Simulation summary

GGA-PBEsol gives AgCuZnSiSe4 (I-4) (remark: doubtful) a hole mass (harmonic mean over directions) of 0.239 m_e.

GGA-PBEsol predicts that Ta2CO (P4/mmm) has a volume of 10.9 Å³ per atom.

GGA-PBEsol gives NaLiBe2Sb2 (P-3m1) (+3.6% uniaxial strain along [11-20]) a lattice constant a of 4.144 Å, a lattice constant c of 7.811 Å, a density of 4.084 g/cm³, a mean distance to the nearest neighbour of 2.630 Å, a shortest distance from Be to its first shell of neighbours of 2.479 Å and a longest distance from Be to its first shell of neighbours of 2.752 Å.

HSE gives CrMo2Si (Ama2) a density of states within about 0.4 eV of the Fermi level of 0.421 states/eV per atom, a highest zone-centre vibration of the computed cell of 395.1 cm⁻¹ and an energy of mixing from Mo3Si and Cr3Si in the Pm-3n structure of 55.76 meV/atom.